First-principles data

| Formula | Symmetry | Theory | Density [g/cm³] | Energy above competing phases [meV/atom] | Cohesive energy [eV/atom] | States at Fermi level [per eV per atom] | measured |
|---|---|---|---|---|---|---|---|
| Cr$_{2}$Si$_{2}$Th | No. 139 | r2SCAN | 7.25 | -164 | 5.02 | 0.33 | density 7.53 g/cm³ (Cr2Si2Th type, X-ray density, X-ray diffraction) |
| C$_{3}$V$_{2}$Zr$_{2}$ | No. 166 | r2SCAN | 6.20 | 155 | 6.89 | 0.38 | - |